First-principles data

Sb2SeTe2 [P-1], As dopant on a Se site (3-fold site), 1 in 6 by HSE06+D3(BJ) → computed gap between filled and empty levels 0.000 eV
In3GaP2As2 [Fmm2], Ge substituting for As, 1 in 8 by HSE06 → computed gap between filled and empty levels 0.000 eV
Ca5Se4Te [I4/m], neutral H interstitial, 30-atom cell by HSE06 → computed gap between filled and empty levels 1.433 eV, net spin moment of the cell 1 μB, largest spin moment on one atom 0.454 μB
enargite Cu3AsS4 by revPBE0 → computed gap between filled and empty levels 2.010 eV
NaPb2O6I [P21/c], Cl substituting for O (site 1 of 3), 1 in 24 by r2SCAN → computed gap between filled and empty levels 0.858 eV
Sr2AgBi [Fm-3m], neutral H in an interstitial position, 32-atom cell by GAM → computed gap between filled and empty levels 0.000 eV
Cs3RbCu2As2 [Pm], Ba dopant on a Rb site, 1 in 4 by PBEsol → computed gap between filled and empty levels 0.000 eV
In7P2As2Sb3 [P1], neutral In vacancy defect (site 6 of 7), 28-atom cell by HSE06 → computed gap between filled and empty levels 0.000 eV
Hf3ZrO8 [Pm], P dopant on an O site (site 2 of 8), 1 in 16 by HSE06 → computed gap between filled and empty levels 1.513 eV, net spin moment of the cell 1 μB, largest spin moment on one atom 0.435 μB
Ga3AlNP3 [P3m1], Zn dopant on a Ga site (next to 1 N), 1 in 12 by HSE06 → computed gap between filled and empty levels 0.000 eV
θ-Al2O3, Au dopant on an Al site (6-fold site), 1 in 12 by HSE06 → computed gap between filled and empty levels 3.080 eV
TiMn2S6, neutral S vacancy defect (next to 3 Mn) in a sheet, 27-atom cell by r2SCAN → computed gap between filled and empty levels 0.000 eV
In7GaAsSb7 [Cm], Te substituting for Sb (site 1 of 7), 1 in 21 by HSE06 → computed gap between filled and empty levels 0.000 eV
tetragonal ZrO2, Au dopant on a Zr site, 1 in 16 by HSE03 → computed gap between filled and empty levels 1.679 eV, net spin moment of the cell 1 μB, largest spin moment on one atom 0.368 μB
rhombohedral BaBiO3 by r2SCAN+SOC → computed gap between filled and empty levels 0.312 eV
CdHgSTe [P3m1] by r2SCAN → computed gap between filled and empty levels 0.000 eV